Computed values

At the DFT (r2SCAN) level, the (10-12) face of hexagonal Zr₁₀Ga₃Sb₃ (P-62m) shows a surface energy of 1.59 J/m^2.
At the DFT (r2SCAN) level, the (0 0 1) face of orthorhombic FeB₂O₄ (Pbcn) shows a surface energy of 0.44 J/m^2.
According to DFT (r2SCAN), the (1 0 0) face of cubic Sc₃InO (Pm-3m) has a surface energy of 1.24 J/m^2.
According to r2SCAN+rVV10, the (1 0 0) face of monoclinic tantalum triselenide (TaSe₃) (P2₁/m) has a surface energy of 0.32 J/m^2.
According to DFT (r2SCAN), the (01-12) surface of MnZrO3 (R3c) (remark: may be polar) has a surface energy of 1.45 J/m^2.
At the r2SCAN+rVV10 level, the (0001) face of rhombohedral Pd₂Te₃ (R-3m) shows a surface energy of 0.35 J/m^2.
At the r2SCAN+rVV10 level, the (10-13) face of hexagonal ZrTiAl (P6₃/mmc) shows a surface energy of 2.22 J/m^2.
According to DFT (r2SCAN), the (1 1 1) face of tetragonal Fe₅CoGa₂ (P-4m2) has a surface energy of 2.10 J/m^2.
According to DFT (r2SCAN), the (1 1 0) face of orthorhombic ordered Hf₀.₅Ti₁.₅Si (Fmm2) has a surface energy of 2.34 J/m^2.
At the r2SCAN+rVV10 level, the (312) surface of MgCd2Te2S (Imm2) shows a surface energy of 0.45 J/m^2.
At the DFT (r2SCAN) level, the (0 1 2) face of perovskite calcium titanium trioxide (Pnma) shows a surface energy of 1.26 J/m^2.
At the DFT (r2SCAN) level, the (0 0 1) face of tetragonal Ca₂CoSi₂O₇ (P-42₁m) shows a surface energy of 1.11 J/m^2.